Relaxed structures from a DFT study of these cases:
- C on O's site with added H near the interface of amorphous SiO2 on amorphous InGaZnO4
- C on O's site near the interface of amorphous SiO2 on amorphous InGaZnO4

They can include metastable forms and reference structures, such as a clean host or a free molecule. Learned potentials proposed many of the starting structures, and made any amorphous part.

A periodic cell (CGa20HIn20O149Si35Zn20, charge +6, net moment 1 μB), relaxed in HSE06:
246
Lattice="11 0 0 0 11 0 0 0 26.3236" pbc="T T T"
O 6.835 4.546 0.014
O 9.744 0.334 0.312
O 6.721 1.831 0.303
Zn 8.838 1.951 0.309
O 4.654 3.598 0.391
Zn 0.713 5.639 0.387
O 1.763 7.36 0.411
Ga 6.116 0.122 0.53
O 2.291 2.363 0.662
In 5.151 5.704 0.7
O 2.195 10.258 0.673
H 9.45 7.152 0.931
O 6.384 7.412 1.11
O 9.204 6.238 1.157
O 9.617 8.888 1.218
Ga 2.127 8.676 1.706
O 9.001 3.126 1.843
In 1.68 0.866 1.902
Zn 3.456 3.392 1.947
O 0.858 4.652 1.996
O 5.828 10.643 2.232
O 3.678 8.136 2.382
Zn 5.495 8.788 2.451
C 9.294 9.072 2.47
Ga 10.598 3.437 2.594
O 4.428 5.118 2.591
In 7.616 6.587 2.588
O 8.414 9.872 2.781
O 0.139 1.646 2.932
Zn 7.708 2.566 3.109
O 3.162 0.258 3.249
O 5.76 2.514 3.242
O 1.129 9.234 3.189
O 7.33 4.738 3.462
O 2.588 3.077 3.68
Zn 3.951 6.779 3.698
Ga 5.565 4.242 3.811
O 5.896 7.312 3.792
In 5.156 0.658 3.905
Zn 1.524 4.781 3.856
In 10.384 8.283 4.208
O 10.545 4.138 4.369
Ga 2.29 10.12 4.37
O 8.358 1.322 4.515
O 8.57 7.017 4.515
In 10.5 1.021 4.783
O 2.543 6.089 4.839
Zn 7.955 10.413 4.794
O 6.087 10.038 4.924
In 8.735 4.968 5.128
Ga 2.617 2.103 5.239
Zn 6.886 7.664 5.343
O 9.925 10.043 5.252
O 1.535 0.505 5.444
O 3.133 8.869 5.38
O 4.891 4.644 5.472
O 4.276 1.456 5.684
O 0.269 7.368 5.812
O 7.378 3.631 5.914
Zn 4.885 9.297 6.235
O 1.972 3.608 6.341
Ga 3.267 5.043 6.31
Ga 2.066 7.617 6.26
In 8.039 1.807 6.626
O 10.173 2.059 6.555
Zn 10.994 3.835 6.556
Ga 5.809 3.911 6.925
O 9.698 5.253 6.965
O 6.328 8.088 7.105
O 8.058 10.746 7.13
Zn 10.032 10.058 7.229
O 3.03 6.505 7.374
Ga 10.338 6.935 7.414
Ga 4.529 1.121 7.584
O 6.094 2.11 7.631
O 4.247 10.289 7.704
O 9.227 8.335 7.81
O 1.551 8.639 7.817
O 2.736 1.535 7.931
O 4.043 4.048 7.894
In 2.062 10.599 7.852
O 6.572 5.196 8.04
Ga 7.574 9.185 7.972
Ga 2.348 3.243 8.376
O 0.095 0.021 8.479
Zn 10.331 1.792 8.624
O 8.422 2.463 8.704
O 0.482 3.48 8.738
Zn 5.828 6.907 8.694
O 0.432 6.397 8.809
Ga 7.756 4.192 9.031
In 2.337 7.264 9.323
O 4.937 0.935 9.595
Ga 6.639 1.697 9.571
O 4.361 7.913 9.571
Ga 10.772 4.937 9.687
O 6.916 9.418 9.658
Zn 4.679 4.302 9.826
In 4.746 9.883 9.943
O 8.951 5.171 9.971
O 2.555 10.464 10.007
O 2.96 3.217 10.198
O 6.423 3.465 10.198
Zn 0.688 9.826 10.313
O 3.473 5.776 10.553
O 6.334 6.46 10.633
In 2.953 1.288 10.871
O 7.426 0.914 11.028
O 10.163 10.673 11.002
O 1.437 8.219 11.161
In 8.248 9.951 11.173
O 0.482 5.156 11.364
Ga 7.97 6.056 11.369
Ga 4.721 6.938 11.401
Zn 2.317 4.507 11.524
O 9.707 2.635 11.617
O 9.018 7.486 11.776
Ga 10.567 1.094 12.149
O 4.66 8.696 12.136
O 1.326 1.688 12.163
In 7.684 2.659 12.161
O 4.121 0.471 12.296
In 0.138 7.072 12.417
O 7.592 4.73 12.593
Zn 10.515 4.015 12.704
O 5.663 2.631 13.019
O 4.481 5.87 13.077
In 2.709 8.989 13.058
O 7.567 9.624 13.065
Si 4.846 1.263 13.518
O 2.399 4.314 13.462
O 2.128 6.979 13.492
O 9.913 0.154 13.631
O 10.208 5.64 13.703
Zn 8.548 8.019 13.693
Ga 5.745 9.267 13.693
In 5.923 4.517 13.839
O 10.453 8.513 13.805
O 1.381 10.308 13.848
O 5.915 0.17 14.047
Si 3.061 5.736 13.959
In 1.879 2.264 14.147
O 8.25 2.179 14.216
O 10.876 2.793 14.245
Zn 7.87 0.255 14.276
Si 10.866 9.991 14.301
O 6.596 7.698 14.373
O 3.764 1.761 14.589
O 4.069 9.198 14.685
Si 9.508 2.654 15.146
Si 9.789 5.582 15.271
O 3.481 5.679 15.501
O 8.64 6.741 15.465
O 6.396 5.281 15.578
O 9.162 4.145 15.654
Si 6.988 6.755 15.659
O 10.468 10.098 15.873
O 0.099 5.851 16.145
O 9.809 1.62 16.347
O 1.918 2.025 16.343
Si 4.042 9.62 16.271
O 7.947 10.85 16.43
O 5.429 10.393 16.476
O 2.767 10.522 16.679
Si 9.557 0.073 16.776
O 4.354 3.659 16.913
Si 3.624 5.098 17.025
O 6.593 7.449 17.038
O 4.099 8.335 17.211
Si 6.55 0.162 17.3
O 6.256 1.752 17.256
Si 2.479 0.894 17.469
O 2.117 4.959 17.595
Si 0.62 5.583 17.647
Si 4.991 2.551 17.901
Si 5.247 7.457 17.946
O 4.545 6.003 17.997
O 3.812 1.45 18.149
O 0.645 7.035 18.348
O 9.854 10.777 18.311
O 10.605 4.564 18.395
O 1.237 0.842 18.452
O 6.604 10.59 18.793
Si 10.82 0.696 19.241
O 10.022 2.092 19.317
O 5.487 3.206 19.282
O 5.782 8.094 19.334
Si 10.355 3.624 19.684
O 2.678 8.179 19.653
Si 1.267 7.394 19.782
Si 5.981 9.608 19.924
O 3.199 3.877 20.316
O 4.473 9.994 20.394
O 0.71 3.499 20.529
O 1.537 6.002 20.546
Si 4.784 3.859 20.572
O 9.191 4.231 20.646
O 0.275 8.362 20.611
O 0.131 0.011 20.65
O 5.209 5.404 20.793
Si 3.404 8.9 20.914
Si 1.868 4.491 20.962
O 6.919 9.751 21.214
Si 0.656 9.703 21.441
O 2.252 9.701 21.725
O 4.068 7.702 21.806
O 5.116 2.992 21.891
Si 5.003 6.409 22.031
Si 8.897 3.964 22.204
O 7.693 2.93 22.4
O 6.485 6.891 22.401
O 1.974 4.504 22.57
Si 6.853 10.321 22.735
O 6.196 0.796 22.829
O 8.94 7.929 22.784
Si 6.246 2.392 22.86
O 10.258 3.474 22.943
O 10.929 9.677 22.875
O 8.52 5.326 23.045
Si 7.865 6.808 23.166
O 8.41 10.485 23.215
O 4.365 5.517 23.268
Si 9.487 9.311 23.434
Si 2.935 4.934 23.749
O 6.064 9.305 23.676
O 5.918 2.918 24.378
Si 10.513 3.482 24.525
O 2.244 6.19 24.567
O 2.975 3.619 24.721
O 7.582 6.885 24.791
O 2.74 8.987 24.848
O 2.789 0.827 24.949
O 0.661 2.435 24.943
O 9.651 9.1 25.05
O 9.059 3.188 25.207
O 10.745 4.991 25.203
Si 2.225 2.32 25.337
Si 2.775 7.459 25.399
In 6.155 8.372 25.425
In 8.631 5.261 25.628
Si 3.136 10.384 25.605
O 4.339 7.153 25.775
Si 6.021 3.161 25.951
O 4.708 10.274 25.998
O 7.45 9.942 26.265
Si 9.09 9.954 26.283

A periodic cell (CGa20HIn20O149Si35Zn20, charge +4, net moment 1 μB), relaxed in HSE06:
246
Lattice="11 0 0 0 11 0 0 0 26.3236" pbc="T T T"
O 6.804 4.567 0.08
O 9.643 0.378 0.196
O 6.6 1.881 0.28
Zn 8.741 1.984 0.265
O 4.544 3.758 0.321
Zn 0.763 5.639 0.318
O 1.758 7.387 0.447
Ga 6.058 0.15 0.516
O 2.31 2.33 0.563
O 2.207 10.306 0.724
In 5.141 5.78 0.777
H 9.492 7.172 0.957
O 6.44 7.425 1.116
O 9.265 6.253 1.187
O 9.601 8.928 1.193
O 9.032 3.197 1.746
Ga 2.165 8.714 1.736
Zn 3.094 3.724 1.792
O 1.086 4.545 1.868
In 1.914 1.002 2.052
O 5.854 10.642 2.218
O 3.734 8.068 2.295
Ga 10.676 3.417 2.451
Zn 5.522 8.796 2.475
C 9.307 9.124 2.455
O 4.375 5.116 2.622
In 7.65 6.571 2.62
O 0.117 1.596 2.79
O 8.451 9.949 2.762
Zn 7.788 2.637 3.101
O 5.846 2.501 3.242
O 3.284 0.098 3.286
O 1.183 9.156 3.253
O 7.334 4.729 3.491
O 2.51 2.869 3.561
Zn 3.946 6.818 3.738
Ga 5.546 4.211 3.776
O 5.918 7.31 3.796
In 5.234 0.67 3.916
Zn 1.486 4.652 4.032
O 10.56 4.191 4.159
In 10.395 8.308 4.209
Ga 2.339 10.052 4.427
O 8.376 1.351 4.484
O 8.62 7.007 4.525
In 10.535 1.039 4.677
O 2.563 6.044 4.842
Zn 7.986 10.447 4.778
O 6.133 10.027 4.928
In 8.859 4.949 5.131
O 9.938 10.078 5.249
Ga 2.626 2.083 5.253
Zn 6.932 7.677 5.339
O 3.237 8.749 5.331
O 1.583 0.45 5.455
O 4.914 4.591 5.476
O 4.311 1.489 5.667
O 0.297 7.387 5.815
O 7.501 3.666 5.998
O 1.979 3.62 6.194
Zn 4.916 9.292 6.242
Ga 3.285 5.008 6.327
Ga 2.095 7.598 6.262
O 10.265 2.027 6.434
In 8.194 1.828 6.643
Zn 0.041 3.69 6.88
Ga 5.88 3.913 6.911
O 9.792 5.239 7
O 6.346 8.088 7.11
Zn 10.033 10.16 7.227
O 8.065 10.789 7.186
O 2.976 6.452 7.406
Ga 10.36 6.966 7.402
Ga 4.547 1.148 7.546
O 6.138 2.112 7.614
O 4.247 10.324 7.68
O 9.252 8.374 7.771
O 1.652 8.703 7.782
O 2.759 1.602 7.895
O 4.078 4.055 7.929
In 1.994 10.701 7.863
Ga 7.601 9.191 7.962
O 6.597 5.197 8.069
Ga 2.455 3.27 8.529
O 0.029 0.014 8.623
O 8.493 2.462 8.722
Zn 5.877 6.927 8.709
O 0.669 3.652 8.787
O 0.388 6.582 8.896
Ga 7.836 4.2 9
In 2.357 7.313 9.32
Ga 6.646 1.707 9.499
O 4.956 0.952 9.603
Zn 9.902 1.38 9.648
O 4.386 7.911 9.573
Ga 10.849 5.038 9.69
O 6.937 9.36 9.663
Zn 4.776 4.348 9.85
In 4.758 9.893 9.847
O 9.011 5.153 10.001
O 2.569 10.504 10.004
O 6.508 3.46 10.19
O 3.097 3.195 10.32
Zn 0.681 9.86 10.313
O 3.488 5.785 10.568
O 6.347 6.415 10.658
O 7.608 0.9 10.851
In 3.004 1.264 10.97
O 10.196 10.819 11.081
O 1.439 8.282 11.198
In 8.294 9.879 11.17
O 0.549 5.179 11.383
Ga 8.003 6.04 11.371
Ga 4.737 6.922 11.421
O 9.847 2.519 11.501
Zn 2.387 4.503 11.587
O 9.039 7.496 11.765
In 7.772 2.632 12.055
O 4.68 8.644 12.163
O 4.174 0.352 12.335
O 1.466 1.682 12.34
In 0.182 7.074 12.443
Ga 10.715 1.119 12.457
Zn 10.594 3.993 12.643
O 7.656 4.684 12.579
O 5.767 2.543 12.853
In 2.736 9.022 13.033
O 7.568 9.589 13.044
O 4.498 5.798 13.096
Si 4.933 1.232 13.48
O 2.364 4.347 13.542
O 2.171 6.997 13.481
O 9.885 0.038 13.719
O 10.214 5.596 13.669
Zn 8.533 7.984 13.692
Ga 5.746 9.236 13.691
In 5.943 4.394 13.782
O 10.433 8.417 13.895
O 1.337 10.228 13.878
Si 3.081 5.755 13.992
O 5.961 0.132 14.068
O 8.238 2.141 14.128
O 10.809 2.643 14.088
Zn 7.887 0.205 14.293
In 1.983 2.329 14.372
O 6.606 7.661 14.36
Si 10.857 9.891 14.398
O 3.955 1.914 14.517
O 4.077 9.198 14.681
Si 9.491 2.588 15.081
Si 9.791 5.535 15.234
O 6.381 5.212 15.513
O 3.467 5.769 15.543
O 8.621 6.66 15.46
O 9.204 4.08 15.605
Si 6.966 6.686 15.631
O 10.436 10.015 15.958
O 0.099 5.82 16.105
O 9.731 1.567 16.294
O 1.661 1.976 16.307
Si 4 9.652 16.262
O 5.398 10.402 16.49
O 7.907 10.825 16.462
O 2.722 10.546 16.602
Si 9.521 0.043 16.805
O 4.333 3.712 16.896
Si 3.602 5.138 17.044
O 6.562 7.384 17.006
O 6.203 1.776 17.249
O 4.08 8.356 17.2
Si 6.505 0.19 17.304
Si 2.336 0.965 17.337
O 2.098 4.997 17.619
Si 0.596 5.599 17.623
Si 4.895 2.547 17.866
Si 5.227 7.478 17.927
O 4.514 6.034 18.036
O 3.708 1.477 18.052
O 0.587 7.073 18.283
O 9.813 10.786 18.346
O 10.573 4.6 18.381
O 1.284 0.681 18.529
O 6.557 10.648 18.811
Si 10.847 0.681 19.238
O 10.074 2.099 19.248
O 5.372 3.185 19.27
O 5.785 8.136 19.3
Si 10.34 3.626 19.648
O 2.618 8.204 19.607
Si 1.193 7.446 19.72
Si 5.937 9.644 19.919
O 3.15 3.975 20.393
O 4.421 9.995 20.384
O 0.672 3.546 20.533
O 1.435 6.059 20.5
O 0.203 8.421 20.541
Si 4.739 3.862 20.577
O 9.136 4.186 20.587
O 0.045 0.054 20.706
O 5.247 5.386 20.802
Si 3.345 8.902 20.878
Si 1.791 4.575 20.979
O 6.858 9.797 21.22
Si 0.596 9.724 21.43
O 4.012 7.681 21.743
O 2.196 9.687 21.705
O 5.061 2.972 21.885
Si 4.959 6.405 22.015
Si 8.843 3.959 22.151
O 7.639 2.927 22.364
O 6.409 6.921 22.449
O 1.836 4.659 22.587
O 8.871 7.938 22.76
Si 6.815 10.346 22.75
O 6.158 0.819 22.898
Si 6.198 2.419 22.875
O 10.202 3.482 22.903
O 8.468 5.338 22.938
O 10.892 9.634 22.874
O 4.285 5.516 23.233
Si 7.821 6.797 23.156
O 8.384 10.501 23.194
Si 9.436 9.305 23.423
O 6.045 9.313 23.684
Si 2.879 4.917 23.751
O 5.887 3.015 24.367
Si 10.444 3.495 24.489
O 2.927 3.518 24.582
O 2.254 6.117 24.707
O 7.576 6.851 24.787
O 2.677 0.763 24.866
O 0.584 2.439 24.906
O 2.695 8.972 24.871
O 9.578 9.082 25.035
O 8.979 3.22 25.15
O 10.696 4.993 25.187
Si 2.152 2.263 25.261
In 6.159 8.37 25.429
Si 2.776 7.46 25.451
Si 3.079 10.383 25.619
In 8.607 5.263 25.71
O 4.354 7.184 25.771
Si 5.924 3.24 25.954
O 4.662 10.316 25.968
O 7.393 9.955 26.249
Si 9.033 9.969 26.258

A periodic cell (CGa20In20O149Si35Zn20, charge +6), relaxed in r2SCAN:
245
Lattice="11 0 0 0 11 0 0 0 26.3236" pbc="T T T"
Zn 0.864 5.665 0.097
O 7.664 10.03 0.096
Si 9.296 9.964 0.101
O 6.795 1.842 0.432
O 9.919 6.755 0.361
Zn 8.886 1.925 0.549
O 2.193 2.181 0.484
O 4.695 3.589 0.516
Ga 6.22 0.12 0.646
O 2.008 7.332 0.609
O 2.205 10.137 0.627
O 10.005 0.3 0.688
In 5.453 5.615 1.027
C 9.736 7.515 1.334
O 9.7 8.81 1.287
O 6.575 7.482 1.47
In 1.239 0.72 1.586
Zn 2.941 3.642 1.563
O 1.09 4.576 1.702
O 8.951 3.317 1.918
Ga 2.221 8.689 1.869
O 6.039 10.672 2.362
Ga 10.634 3.677 2.479
O 3.91 5.332 2.491
O 9.601 7.033 2.538
O 6.532 4.767 2.797
O 3.742 8.472 2.768
O 0.197 1.91 2.87
Zn 5.648 8.864 2.876
O 2.82 0.322 3.106
Zn 7.447 2.913 3.096
In 7.451 6.531 3.172
O 0.936 9.147 3.235
O 5.608 2.473 3.404
Ga 4.795 4.08 3.63
O 2.826 3.326 3.706
Zn 1.662 5.016 3.693
In 4.83 0.651 3.79
Zn 3.982 6.888 3.833
O 10.732 4.73 3.994
O 8.165 1.302 4.332
O 5.849 7.338 4.324
In 10.242 8.149 4.303
Ga 2.055 10.249 4.361
In 10.278 1.073 4.502
O 2.45 6.315 4.896
O 8.558 6.798 4.949
O 5.809 10.104 4.858
Zn 7.639 10.479 4.941
O 9.638 10.025 5.045
Ga 2.424 2.261 5.194
O 1.237 0.677 5.38
O 4.735 4.774 5.369
In 9.405 4.799 5.539
O 7.435 3.958 5.648
O 2.86 9.142 5.554
O 3.974 1.374 5.655
O 9.982 2.657 5.887
Zn 6.854 6.912 6.003
O 0.103 7.343 6.003
Zn 4.762 9.318 6.244
Ga 3.149 5.18 6.314
Ga 1.906 7.749 6.318
In 7.937 2.026 6.357
O 1.983 3.674 6.391
Ga 5.802 4.125 6.732
O 7.911 10.938 7.029
Zn 9.9 10.31 7.098
O 6.231 8.291 7.225
O 6.038 2.299 7.344
O 2.909 6.655 7.423
Ga 4.477 1.201 7.498
O 9.421 5.47 7.514
Zn 10.753 2.564 7.59
O 6.605 5.597 7.664
Ga 10.236 7.186 7.674
O 4.171 10.374 7.743
O 4.108 4.265 7.867
O 9.188 8.672 7.943
O 1.322 8.818 7.898
In 1.929 10.751 7.866
Ga 7.471 9.415 8.003
O 10.838 0.637 8.149
O 2.725 1.642 8.125
O 8.563 2.738 8.343
Ga 2.434 3.435 8.34
Ga 8.002 4.586 8.606
Zn 5.755 7.124 8.77
O 0.637 3.655 8.862
O 0.338 6.676 9.053
Ga 6.705 1.997 9.294
O 5.072 1.129 9.444
In 2.322 7.425 9.361
Zn 9.675 1.328 9.713
Ga 10.787 5.056 9.699
O 4.309 8.113 9.659
O 6.903 9.519 9.744
O 6.573 3.782 9.773
Zn 4.777 4.486 9.758
In 4.761 10.091 9.977
O 2.464 10.576 9.984
O 8.97 5.117 10.109
O 3.114 3.378 10.208
O 7.847 1.121 10.495
O 3.482 5.904 10.515
O 6.299 6.529 10.613
In 2.964 1.435 10.738
Zn 0.839 9.862 10.693
O 10.239 10.766 10.962
In 8.377 9.747 11.199
O 1.531 8.234 11.339
O 10.01 2.537 11.449
O 0.572 5.215 11.368
Ga 7.924 6.057 11.37
Zn 2.432 4.605 11.532
Ga 4.704 6.973 11.459
O 8.97 7.558 11.744
In 7.98 2.796 11.926
O 4.259 0.396 11.992
O 1.55 1.619 12.292
O 4.656 8.652 12.252
O 5.991 2.445 12.421
Ga 10.774 1.14 12.468
In 0.151 7.035 12.47
O 7.519 4.732 12.566
Zn 10.864 3.989 12.708
Si 5.056 1.275 13.116
O 4.379 5.71 13.055
O 7.556 9.63 13.075
In 2.729 8.91 13.182
O 2.187 4.337 13.492
O 9.877 0.005 13.62
O 2.086 6.953 13.627
In 5.758 4.164 13.708
O 10.192 5.554 13.655
Zn 8.497 7.976 13.745
Ga 5.738 9.226 13.741
O 1.33 10.232 13.848
O 10.404 8.407 13.877
O 5.854 0.173 13.984
O 8.274 2.136 14.044
O 4.171 2.328 13.991
Si 3.002 5.678 14.022
O 10.864 2.562 14.055
Zn 7.82 0.249 14.278
In 2.106 2.291 14.278
O 6.578 7.618 14.32
Si 10.84 9.887 14.365
O 4.096 9.152 14.756
Si 9.516 2.553 15.037
Si 9.777 5.5 15.231
O 6.333 5.089 15.368
O 8.573 6.595 15.417
O 3.457 5.589 15.547
O 9.228 4.029 15.583
Si 6.904 6.559 15.553
O 10.446 10.009 15.927
O 0.071 5.794 16.126
O 1.895 1.954 16.204
O 9.771 1.543 16.253
Si 4.034 9.599 16.344
O 7.924 10.81 16.419
O 5.431 10.378 16.494
O 2.737 10.484 16.647
Si 9.537 0.03 16.789
O 4.369 3.598 16.955
O 6.507 7.217 16.953
Si 3.584 5.003 17.078
Si 2.393 0.936 17.334
O 4.114 8.307 17.275
Si 6.555 0.114 17.352
O 6.255 1.702 17.371
O 2.064 4.852 17.616
Si 0.594 5.543 17.642
Si 4.933 2.465 17.968
Si 5.234 7.353 17.954
O 3.748 1.38 18.121
O 4.463 5.936 18.066
O 0.689 7.018 18.29
O 9.807 10.809 18.339
O 1.228 0.789 18.43
O 10.543 4.607 18.445
O 6.676 10.479 18.819
Si 10.837 0.724 19.228
O 10.035 2.124 19.314
O 5.863 7.979 19.315
O 5.364 3.116 19.379
O 2.716 8.095 19.646
Si 10.31 3.651 19.73
Si 1.25 7.414 19.741
Si 6.035 9.489 19.939
O 3.133 4.005 20.44
O 4.521 9.904 20.355
O 0.268 8.465 20.475
O 0.638 3.572 20.632
O 1.393 6.07 20.62
O 0.135 0.086 20.673
Si 4.713 3.818 20.667
O 9.09 4.22 20.668
O 5.299 5.316 20.901
Si 3.433 8.842 20.895
Si 1.78 4.585 21.072
O 6.911 9.588 21.284
Si 0.686 9.746 21.383
O 2.285 9.681 21.672
O 4.11 7.656 21.811
O 4.946 2.904 21.991
Si 5.045 6.37 22.093
Si 8.791 3.932 22.22
O 7.511 3.005 22.456
O 6.515 6.872 22.507
O 1.891 4.644 22.694
O 6.186 0.706 22.774
O -0.001 9.656 22.836
Si 6.905 10.252 22.777
Si 6.126 2.301 22.908
O 10.116 3.295 22.9
O 8.994 7.935 22.929
O 8.547 5.312 23.142
O 8.481 10.52 23.152
O 4.368 5.5 23.334
Si 7.89 6.833 23.287
Si 9.565 9.371 23.452
Si 2.98 4.848 23.834
O 6.262 9.265 23.864
Si 10.536 3.202 24.444
O 5.811 2.683 24.471
O 0.74 2.149 24.644
O 3.05 3.424 24.632
O 2.924 0.627 24.867
O 2.411 5.998 24.916
O 7.662 6.861 24.924
O 3.004 8.801 24.917
O 10.806 4.711 25.107
O 9.832 9.332 25.072
Si 2.272 2.105 25.167
O 9.154 2.882 25.258
In 8.724 5.08 25.458
Si 3.047 7.338 25.631
Si 3.27 10.245 25.645
In 6.313 8.357 25.67
Si 6.007 3.105 26.001
O 4.604 7.045 25.992
O 6.903 4.478 26.178
O 4.827 10.205 26.15

A periodic cell (CGa20HIn20O149Si35Zn20, charge +7), relaxed in r2SCAN:
246
Lattice="11 0 0 0 11 0 0 0 26.3236" pbc="T T T"
Zn 0.903 5.702 0.069
O 7.711 10.029 0.129
Si 9.341 9.981 0.1
O 6.821 1.854 0.434
O 2.266 2.256 0.438
O 9.893 6.775 0.448
Zn 8.909 1.942 0.532
O 4.721 3.606 0.502
O 2.049 7.38 0.532
O 2.235 10.207 0.546
Ga 6.254 0.128 0.642
O 10.055 0.32 0.68
In 5.452 5.623 0.991
O 9.818 8.863 1.323
C 9.742 7.554 1.398
In 1.295 0.826 1.516
Zn 2.944 3.722 1.545
O 6.568 7.486 1.469
O 1.071 4.625 1.699
Ga 2.365 8.754 1.728
O 8.934 3.307 1.928
O 6.051 10.674 2.356
Ga 10.614 3.713 2.458
O 3.905 5.346 2.465
O 9.533 7.116 2.611
H 0.153 9.461 2.598
O 0.197 1.938 2.826
O 6.502 4.744 2.782
O 3.749 8.498 2.777
Zn 5.664 8.867 2.886
O 2.818 0.292 3.03
Zn 7.415 2.898 3.07
O 0.935 9.146 3.093
In 7.396 6.503 3.168
O 5.582 2.475 3.415
Ga 4.775 4.09 3.628
O 2.807 3.348 3.705
Zn 1.614 5.013 3.73
In 4.826 0.647 3.768
Zn 3.941 6.888 3.816
O 10.679 4.739 3.998
O 8.139 1.281 4.325
O 5.806 7.322 4.317
Ga 2.081 10.365 4.393
In 10.24 1.115 4.455
In 10.023 8.023 4.512
O 5.772 10.081 4.845
O 2.432 6.319 4.899
Zn 7.606 10.469 4.924
O 8.448 6.689 4.997
O 9.638 10 4.991
Ga 2.405 2.304 5.209
O 1.181 0.738 5.311
O 4.723 4.769 5.377
O 2.792 9.126 5.477
O 3.906 1.307 5.623
In 9.361 4.724 5.567
O 7.389 3.901 5.67
O 9.947 2.626 5.903
Zn 6.728 6.837 6.023
O 0.089 7.239 6.048
Zn 4.718 9.31 6.244
Ga 3.14 5.192 6.329
Ga 1.881 7.749 6.324
In 7.894 1.979 6.379
O 1.955 3.701 6.393
Ga 5.761 4.079 6.753
O 7.895 10.884 6.992
Zn 9.881 10.29 7.101
O 6.178 8.27 7.224
O 5.984 2.244 7.35
O 2.923 6.682 7.42
Ga 4.426 1.153 7.491
O 9.383 5.421 7.532
Zn 10.688 2.534 7.626
O 6.56 5.565 7.675
Ga 10.206 7.12 7.723
O 4.103 10.336 7.743
O 4.072 4.251 7.868
O 9.154 8.619 7.857
O 1.288 8.798 7.882
Ga 7.442 9.373 7.993
In 1.882 10.731 7.979
O 2.683 1.629 8.077
O 10.805 0.605 8.16
Ga 2.401 3.414 8.349
O 8.536 2.699 8.351
Ga 7.968 4.551 8.626
Zn 5.719 7.11 8.786
O 0.606 3.624 8.871
O 0.328 6.631 9.077
Ga 6.65 1.963 9.335
In 2.302 7.41 9.377
O 5.021 1.086 9.457
Ga 10.767 5.014 9.739
O 4.283 8.106 9.674
O 6.902 9.506 9.738
Zn 9.645 1.309 9.754
O 6.531 3.756 9.76
Zn 4.748 4.482 9.76
In 4.753 10.064 10.046
O 8.945 5.089 10.122
O 2.439 10.576 10.051
O 3.088 3.36 10.207
O 7.813 1.108 10.523
O 3.471 5.888 10.523
O 6.285 6.515 10.618
In 2.966 1.434 10.798
Zn 0.83 9.861 10.821
O 10.219 10.76 10.983
In 8.365 9.724 11.216
O 0.567 5.194 11.392
Ga 7.908 6.045 11.384
O 1.53 8.204 11.35
O 9.998 2.526 11.466
Ga 4.696 6.951 11.483
Zn 2.429 4.589 11.551
O 8.96 7.545 11.745
O 4.261 0.38 12.028
In 7.975 2.779 11.969
O 1.544 1.634 12.329
O 4.661 8.649 12.253
O 5.979 2.437 12.434
Ga 10.768 1.152 12.512
In 0.147 7.019 12.492
O 7.499 4.721 12.575
Zn 10.864 3.982 12.743
Si 5.061 1.266 13.149
O 4.373 5.705 13.062
O 7.553 9.617 13.091
In 2.739 8.893 13.21
O 2.187 4.333 13.512
O 9.867 0 13.64
O 2.081 6.945 13.646
In 5.749 4.154 13.737
O 10.173 5.548 13.665
Zn 8.49 7.958 13.759
Ga 5.745 9.216 13.758
O 1.312 10.217 13.805
O 10.393 8.399 13.883
O 5.866 0.167 14.009
O 4.173 2.322 14.017
Si 3.002 5.674 14.041
O 8.269 2.135 14.075
O 10.856 2.556 14.079
Zn 7.828 0.237 14.31
In 2.108 2.3 14.319
O 6.57 7.596 14.321
Si 10.835 9.877 14.371
O 4.106 9.147 14.766
Si 9.511 2.554 15.069
Si 9.777 5.503 15.25
O 6.341 5.077 15.389
O 8.572 6.596 15.431
O 9.234 4.032 15.612
O 3.475 5.589 15.558
Si 6.903 6.552 15.567
O 10.475 10.008 15.937
O 0.084 5.81 16.119
O 1.888 1.959 16.239
O 9.78 1.539 16.275
Si 4.047 9.596 16.357
O 7.946 10.797 16.422
O 5.454 10.356 16.506
O 2.755 10.493 16.641
Si 9.557 0.022 16.804
O 4.372 3.599 16.963
O 6.51 7.222 16.96
Si 3.596 5.007 17.093
O 6.268 1.698 17.349
O 4.113 8.3 17.281
Si 6.575 0.111 17.352
Si 2.41 0.934 17.355
O 2.072 4.872 17.621
Si 0.605 5.568 17.639
Si 4.954 2.464 17.965
Si 5.242 7.358 17.966
O 3.771 1.377 18.129
O 4.478 5.937 18.081
O 0.697 7.046 18.281
O 10.55 4.628 18.431
O 9.827 10.803 18.352
O 1.257 0.766 18.458
O 6.71 10.493 18.824
Si 10.854 0.725 19.239
O 10.061 2.132 19.3
O 5.874 7.995 19.319
O 5.406 3.115 19.37
O 2.729 8.139 19.63
Si 10.333 3.661 19.709
Si 1.27 7.442 19.729
Si 6.06 9.506 19.94
O 3.174 4.015 20.413
O 4.55 9.937 20.35
O 0.291 8.478 20.49
O 0.669 3.589 20.601
Si 4.753 3.835 20.647
O 1.439 6.088 20.588
O 0.137 0.101 20.694
O 9.116 4.228 20.652
O 5.339 5.335 20.872
Si 3.455 8.876 20.879
Si 1.816 4.599 21.031
O 6.941 9.6 21.285
Si 0.71 9.763 21.391
O 2.312 9.709 21.67
O 4.138 7.683 21.782
O 4.985 2.936 21.984
Si 5.084 6.403 22.05
Si 8.823 3.945 22.202
O 7.554 3.01 22.457
O 6.551 6.908 22.475
O 1.924 4.658 22.655
O 6.215 0.723 22.764
Si 6.937 10.271 22.771
Si 6.161 2.317 22.895
O 10.155 3.331 22.892
O 9.033 7.95 22.919
O 0.039 9.671 22.855
O 8.568 5.327 23.124
O 8.511 10.531 23.165
O 4.411 5.542 23.3
Si 7.921 6.853 23.259
Si 9.598 9.382 23.452
Si 3.022 4.886 23.777
O 6.284 9.294 23.866
Si 10.58 3.242 24.43
O 5.849 2.689 24.464
O 0.794 2.202 24.63
O 3.115 3.475 24.59
O 2.988 0.688 24.813
O 2.435 6.036 24.854
O 7.692 6.877 24.901
O 3.054 8.847 24.853
Si 2.337 2.163 25.117
O 10.826 4.76 25.099
O 9.858 9.322 25.08
O 9.208 2.905 25.256
In 8.735 5.091 25.42
Si 3.087 7.373 25.545
Si 3.324 10.296 25.569
In 6.353 8.367 25.651
Si 6.034 3.117 25.99
O 4.631 7.072 25.952
O 4.857 10.235 26.134
O 6.931 4.49 26.174
